Formula  Space group  Case  Theory  Remark  Result
monoclinic Ti4CoNi7  P2/m  -  EAM (force field)  doubtful: the cell and its end members may not have kept one structure  TiCo2–TiNi2 mixing energy (Fd-3m endmembers as reference) 0.098 meV atom⁻¹
Ca2Au2AsP  P3m1  -  HSE06  doubtful  compression modulus 70 GPa
CsAgCdSe2  Cmme  -  SevenNet-0 (machine-learned potential)  -  arithmetic mean of the Voigt and Reuss shear moduli 5.21 GPa; Young's modulus E in the Hill approximation 13.69 GPa; ω_max(Γ) of the simulation cell 212.9 cm^-1; Poisson's ratio from the Hill-averaged bulk and shear moduli 0.315; longitudinal wave speed cL in a polycrystal 1.945 km s⁻¹; polycrystalline transverse sound velocity 1.011 km s⁻¹
Nb3V2Zn  Cmmm  -  PBEsol  -  volume per atom 15 Å³/atom
orthorhombic Pb4MgSe4Te  Imm2  on the lattice of Hg4MgSe4Te  PET-OMat-S (machine-learned potential)  -  wavenumber of the lowest-lying optical phonon at the Brillouin zone centre (negative if imaginary) -64.44 cm^-1
orthorhombic SiTe2 (silicon ditelluride)  Ibam  -  rVV10  -  volume per atom 35 Å³/atom
orthorhombic GaAl2P3  Cmc21  -  LDA  -  theoretical band-gap energy 1.6 eV
Au3Pd2In  P-6m2  -  PET-OMat-S (machine-learned potential)  -  single-crystal elastic constant C44 37.16 GPa; Poisson's ratio from the Hill-averaged bulk and shear moduli 0.412; longitudinal wave speed cL in a polycrystal 3.246 km s⁻¹; polycrystalline transverse sound velocity 1.256 km s⁻¹; elastic Debye temperature θD 162.4 K